First-principles data

Q: What does r2SCAN give for indium hopping between interstitial positions in C1 Ti1 (Fm-3m)?
A: The QTAIM (Bader) net atomic charge of In at the saddle point is 0.78 e, the transition-state indium magnetic moment is 0 μ_B, the defect relaxation volume in the saddle-point configuration is 29.9 Å3, the minimum In-C distance at the transition state is 1.95 angstrom and the minimum In-Ti distance at the transition state is 2.24 angstrom.

Task: estimate the r2SCAN result for sulfur on the phosphorus site paired with nitrogen on the phosphorus site in In1 P1 (charge +1, atom: In with 1 N at 2.22 Å, 2 P at 2.56 Å and 1 S at 2.70 Å, 2.2 Å from the defect).
Answer: net Bader charge on In in the ground state 1.02 e and In Bader charge variation ΔQ with respect to the perfect lattice 0.20 e

Q: What does r2SCAN give for In migration by the vacancy mechanism in NbN (P-6m2) (on Nb's site, paired with a vacancy of Nb)?
A: The Bader charge on In in the most stable configuration is 1.35 e, the In magnetic moment in the lowest-energy configuration is 0 μ_B, the ΔV_rel (ground state) is -0.9 Å3, the shortest In–N interatomic distance in the most stable configuration is 2.28 angstrom and the shortest In–Nb interatomic distance in the most stable configuration is 2.85 angstrom.

Task: estimate the r2SCAN result for indium on the carbon site in Al1 C1 Ti2 (P63/mmc).
Answer: net Bader charge of indium -0.91 e, In site moment, m(In) 0 μ_B, relaxation volume ΔV_rel 23.8 Å3, closest In-Ti contact 2.47 angstrom and closest In-C contact 3.09 angstrom

Q: What does r2SCAN give for interstitial In in amorphous Zn2SiO4 (q = +3, average of the lowest-energy sites of the cells) (remark: a learned potential made the glass)?
A: The In Bader charge is 2.05 e and the total magnetisation is 0.0 μ_B.

Task: estimate the r2SCAN result for indium diffusing by the vacancy mechanism in Hf1 N1 (Fm-3m) (replacing hafnium, with a hafnium-site vacancy as its partner).
Answer: QTAIM (Bader) net atomic charge of In at the saddle point 1.63 e, transition-state indium magnetic moment 0 μ_B, defect relaxation volume in the saddle-point configuration 7.5 Å3 and minimum In-N distance at the transition state 2.20 angstrom

Q: What does r2SCAN give for indium on the silicon site in Nb1 Si2 (P6222)?
A: The net Bader charge of indium is 0.03 e, the In site moment, m(In) is 0 μ_B, the relaxation volume ΔV_rel is 9.6 Å3, the closest In-Si contact is 2.66 angstrom and the closest In-Nb contact is 2.72 angstrom.

Task: estimate the r2SCAN result for indium on the aluminum site in Al3 Ni2 (P-3m1) (energetically preferred site among the inequivalent ones).
Answer: net Bader charge of indium 0.02 e, In site moment, m(In) 0 μ_B, relaxation volume ΔV_rel 6.7 Å3, closest In-Ni contact 2.49 angstrom and closest In-Al contact 2.77 angstrom

Q: What does r2SCAN give for an indium vacancy paired with molybdenum on the indium site in c-In2O3 (charge 0, on the In site with 6 O at 2.18 Å and the In site with 6 O at 2.13 to 2.23 Å, atom: In with 6 O at 2.09 to 2.62 Å, 3.4 Å from the defect)?
A: The net Bader charge on In in the ground state is 1.92 e and the In Bader charge variation ΔQ with respect to the perfect lattice is -0.01 e.

Task: estimate the r2SCAN result for In on Si's site in RuSi (Pm-3m).
Answer: net Bader charge of indium 0.79 e, In site moment, m(In) 0 μ_B, relaxation volume ΔV_rel 7.7 Å3, closest In-Ru contact 2.62 angstrom and closest In-Si contact 2.94 angstrom